Computed values

According to r²SCAN, the Y2Te3 (0 1 0) surface [Fddd, #70] has a surface energy of 0.39 J/m².

According to r²SCAN, Zn3HgO4 [Pmn2_1, #31] has a lattice thermal conductivity along a at 300 K by the Boltzmann equation in r2SCAN of 4.65 W/(m K), a lattice thermal conductivity along b at 300 K by the Boltzmann equation in r2SCAN of 3.48 W/(m K), a lattice thermal conductivity along c at 300 K by the Boltzmann equation in r2SCAN of 5.41 W/(m K), a free path beyond which half of the heat is carried at 300 K by the Boltzmann equation in r2SCAN of 13.1 nm, a mean lattice thermal conductivity with one isotope of each element at 300 K by the Boltzmann equation in r2SCAN of 4.64 W/(m K) and a share of the heat-carrying phonons' scattering that is by four-phonon collisions at 300 K by the Boltzmann equation in r2SCAN of 20.0 %.

According to an independent-particle absorption spectrum (r²SCAN, shifted to HSE06's gap), Ta3O7F [Cmm2] (gap: HSE06, wavelength: 450, thickness: 500) has a calculated height of the onset of absorption above the band gap of 0.78 eV, a refractive index at 450 nm of 2.24 and a birefringence at 450 nm of 0.405.

At the r²SCAN level, ReLa2O5 [I4/m, #87] shows a net moment of 0.00 μB per atom.

According to r²SCAN, InSc3Na4Si8O24 [P2, #3] has a shear modulus of 62 GPa and a Young's modulus of 157 GPa.

According to the Boltzmann equation for a metal (r²SCAN, scaled by Ziman's formula, with PBEsol's spin-orbit correction), Au4Mg2Sr [I4/mmm, #139] has a phonon-limited resistivity at 77 K by Ziman's formula in r2SCAN, with any correction for spin-orbit coupling of 2.75 μΩ cm.

At the r²SCAN level, GaTi6Sb [Pm-3, #200] shows a shear modulus of 57 GPa and a Young's modulus of 148 GPa.

At the r²SCAN level, the Mo2SiO8 (1 0 -2) surface [P2/c, #13] shows a surface energy of 0.30 J/m².

According to r²SCAN, Rh2TaGa [Fm-3m] has a density of 12.73 g/cm³, an energy above competing phases of 125 meV/atom, a cohesive energy of 5.98 eV/atom and a states at Fermi level of 0.92 per eV per atom.

At the r²SCAN level, AlZn3Nb2 [P6_3/mmc, #194] shows an energy of formation of -0.33 eV per atom.

At the HSE06 level, thortveitite-type Cd2As2O7 shows a calculated band gap of 3.73 eV.

At the r²SCAN level, GaZn4Cu3 [P-6m2, #187] shows a shear modulus of 55 GPa and a Young's modulus of 144 GPa.

According to r²SCAN+U, CoMgF6 [R-3, #148] has a free path beyond which half of the heat is carried at 300 K by the Boltzmann equation in r2SCAN+U of 34.7 nm and a share of the heat-carrying phonons' scattering that is by four-phonon collisions at 300 K by the Boltzmann equation in r2SCAN+U of 11.2 %.

According to r²SCAN, Ga6Fe6Ti [Immm, #71] has a largest atomic moment of 2.50 μB, a magnetisation of 0.90 T, a size of the spin polarisation at Fermi level of 37 % and a lead of parallel spins over the best other order of 24 meV per magnetic atom.

According to HSE06, Ag2Al2Te3S [C2] has a calculated band gap of 2.13 eV.

According to r²SCAN+rVV10, Sc4Se3S [R-3m] has a volume of 19.5 Å³ per atom.

At the r²SCAN level, BiSr3O6 [R-3, #148] shows a net moment of 0.10 μB per atom.

According to HSE06, Ga11O15N [P1, #1] has a volume of 10.3 Å³ per atom.

At the Boltzmann equation in r²SCAN level, ferroelectric NbLiO3 [R3c, #161] shows a share of the lattice thermal conductivity that is tunnelling between modes at 300 K by the Boltzmann equation in r2SCAN of 10.13 %, a ratio of the best direction's lattice thermal conductivity to the worst's at 300 K by the Boltzmann equation in r2SCAN of 1.34, a lattice thermal conductivity in its worst direction at 300 K by the Boltzmann equation in r2SCAN of 4.12 W/(m K), a mean width of the phonons, as a share of their frequency, at 300 K by the Boltzmann equation in r2SCAN of 2.99 % and a mean lattice thermal conductivity in r2SCAN at 300 K of 4.59 W/(m K). In experiments on it, the thermal conductivity is 4.18 W/(m K).

According to r²SCAN, UNa2S3 [C2/m, #12] has a density of 4.54 g/cm³, an energy above competing phases of -68 meV/atom, a cohesive energy of 4.47 eV/atom and a states at Fermi level of 0.16 per eV per atom.

According to r²SCAN+U, the (010) surface of NiWO4 [P2/c] has an ionization potential of 6.96 eV.

According to r²SCAN+U, farringtonite-type Co3(PO4)2 [P21/c] has a net moment of 0.00 μB per atom.

According to r²SCAN, for the best-conducting or the mean polarisation, Mn7C3 [Pnma, #62] (remark: above a zero of ε1 at 0.20 eV that is too damped to count) has an energy of the lowest plasmon for the best-conducting or the mean polarisation of 22.94 eV.

According to Boltzmann equation in r²SCAN+rVV10, Ga4GeSb2Se [I-4, #82] (temperature: 300) has a mean lattice thermal conductivity at 300 K by the Boltzmann equation in r2SCAN of 10.55 W/(m K), a lattice thermal conductivity in its worst direction at 300 K by the Boltzmann equation in r2SCAN of 9.47 W/(m K), a ratio of the best direction's lattice thermal conductivity to the worst's at 300 K by the Boltzmann equation in r2SCAN of 1.17 and a mean width of the phonons, as a share of their frequency, in r2SCAN with dispersion forces at 300 K of 0.9 %.

According to HSE06, α-GeS has a calculated band gap of 1.66 eV. In the lab, it shows a band gap of 1.65 eV (orthorhombic, direct).

At the r²SCAN+rVV10 level, the SnIn2 (0 0 1) surface [C2/m, #12] shows a work function of 4.20 eV.

At the r²SCAN level, VMg2N3 [Cmc2_1, #36] shows a density of 3.27 g/cm³, an energy above competing phases of -113 meV/atom and a cohesive energy of 4.90 eV/atom.

According to r²SCAN, the NiNdGe2 (0 0 1) surface [Cmcm, #63] (spin-paired calculation) has a work function of 3.99 eV.

At the r²SCAN with independent particles and HSE06's gap, where absorption reaches 1 per μm level, AgZnGaTe3 [Cm] shows a photon energy at which absorption reaches 1 per μm of 1.28 eV.

At the r²SCAN+rVV10 level, Nd3AsSe2 [Immm, #71] (remark: 4f moments left out) shows a net moment of 0.00 μB per atom.

At the r²SCAN level, the (100) surface of Pd5AlSb [Pnma] shows a surface energy of 1.33 J/m².

According to r²SCANh, hexagonal GaYO3 [P6_3cm, #185] (remark: without LO-TO splitting) has a top optical phonon of 733 cm⁻¹.